trigonal Ir1 O6 Pt1 Ra1 [P312] by mBEEF -> net spin moment 0.3 Bohr magnetons per atom